1. Li2CuVS4 (P-42m), temperature: 300: Boltzmann equation in PET-MAD, on a structure that the potential relaxed and DFT didn't MLIP-BTE ⟨κ_lat⟩ at 300 K 5.50 W m-1 K-1, κ_ph at 300 K along the most thermally conductive direction, from the BTE using a machine learning potential (MLP) 10.09 W m-1 K-1, lowest principal lattice thermal conductivity (LTC) at 300 K from a phonon BTE calculation with a machine learning potential (MLP) 3.20 W m-1 K-1, max/min LTC anisotropy at 300 K (MLIP-BTE) 3.15, Tr(κ_L)/3 of the isotope-pure crystal at 300 K from the phonon Boltzmann equation with an ML interatomic potential 5.54 W m-1 K-1, mode-averaged relative phonon linewidth ⟨Γ/ω⟩ (MLFF + BTE, 300 K) 2.58 %
2. ordered Cd0.5Zn0.5As2 (F222, No. 22), temperature: 300: r²SCAN+rVV10 κ_L along c at 300 K (r2SCAN-BTE) 4.85 W m-1 K-1
3. (010) Sc3ReOs2Ge2B surface (Amm2, No. 38): r2SCAN meta-GGA work function Φ 3.9 eV
4. BiCuS2 (Pnma, No. 62): AMSET without the carriers' screening of phonons (r²SCAN's bands fitted to HSE06's, with spin-orbit coupling) AMSET-calculated electron mobility μ_e at 600 K 10 cm²/Vs, n-type PF_max at 600 K calculated with AMSET 26.3 μW/(cm K²), n-type Seebeck coefficient S (10¹⁹ cm⁻³, 600 K, AMSET) -473 μV/K, ZT at optimal n-type doping (T = 600 K, assumed κ_L) 0.72, electron mobility μ_e at 600 K along the second-highest-mobility axis (AMSET) 10 cm²/Vs, Fröhlich scattering rate for electrons in the pristine material at 600 K 165.2 per ps
5. WC-type VN: r2SCAN meta-GGA total magnetic moment per atom 0.0 μ_B/atom
6. InSb2Se (C2/m, No. 12): rev-vdW-DF2 cell volume per atom 29 Å³ per atom
7. Na3TaNb2O6 (P63/mmc), temperature: 300: Boltzmann equation in r²SCAN Tr(κ_L)/3 at 300 K from DFT (r2SCAN) and the Boltzmann transport equation 28.13 W m-1 K-1, mean fractional phonon linewidth ⟨Γ/ω⟩ at T = 300 K from r²SCAN 0.9 %, off-diagonal share of the lattice thermal conductivity at 300 K from r2SCAN Boltzmann transport 0.85 %
8. (30-31) TaAu2 surface (P6/mmm, No. 191): r²SCAN+rVV10 γ_surf 2.3 J m⁻²
9. (2-1-16) CaTi(BO3)2 surface (R-3, No. 148): r2SCAN meta-GGA γ_surf 0.9 J m⁻²
10. WRu7 (P-6m2, No. 187): r2SCAN meta-GGA ρ_calc 13.43 g/cm³, energy above the convex hull of competing phases -5 meV atom⁻¹, cohesive energy E_c 6.54 eV atom⁻¹, total DOS at the Fermi energy 0.76 per eV per atom
11. (101) SrPd2Al2 surface (P4/nmm, No. 129): r2SCAN meta-GGA γ_surf 1.1 J m⁻²
12. C16H20B2N2 (P-1, No. 2): derived from the Bethe-Salpeter equation (on r²SCAN's bands) and from G0W0 with the Bethe-Salpeter equation (from r²SCAN) surplus of the singlet energy over twice the triplet energy 0.20 eV, T₁ energy 1.54 eV
13. LiZn2GaO4 (I-42m, No. 121): r2SCAN meta-GGA theoretical band gap 2.4 eV
14. ordered Mg0.5Cd2.5As2 (I4_1/a, No. 88): r²SCAN+rVV10 rigidity modulus 22 GPa, E-modulus 57 GPa
15. (C2H6)(CH4)(HCl)2(PCl2F) (P1), (1-10) surface: r²SCAN+rVV10 γ_surf 0.1 J m⁻²
16. Rh3Sn2Sb (P-62m, No. 189): r2SCAN meta-GGA formation energy per atom -0.4 eV atom⁻¹